At the RPBE level, smithsonite (ZnCO3) in R-3c shows a computed E_gap of 3.98 eV. According to r²SCAN, WMoO6 (tungsten molybdenum oxide) in #103 (-2.25% isotropic strain within the (001) plane) has a harmonic mean of the directional hole effective masses of 1.044 mₑ, an E_strain of 9.327 meV atom⁻¹ and a direction-averaged in-plane stress σip (positive for tension) of -4.902 GPa. At the GW (G₀W₀@PBE) level, 4H-GeC (+2% isotropic strain within the (0001) plane) shows a computed E_gap of 2.62 eV. At the PET-OMat-S (machine-learned potential) level, intermetallic NbW2Mo in #47 (-1.5% (001) biaxial strain, out-of-plane dimension fixed) shows an E_strain of 13.94 meV atom⁻¹ and a direction-averaged in-plane stress σip (positive for tension) of -9.368 GPa. According to PET-MAD-S 1.6 (machine-learned potential), SnSiGe2 in #156 (uniaxial strain ε = +1.2% along [1-100]) has an average volume per atom of 25.3 Å^3/atom. At the PET-MAD-S 1.6 (machine-learned potential) level, ScYAlN3 (scandium yttrium aluminum nitride) in #156 (keeping the ScInAlN3 lattice) shows a bulk modulus of 237 GPa. According to PBEsol, In3GaP3Sb in #25 (remark: without LO-TO splitting) has an ω_max(Γ) of 330 1/cm. At the MACE-MPA-0 (machine-learned potential) level, Ga2AlNP2 in #156 shows a heat of formation of -0.33 eV/atom.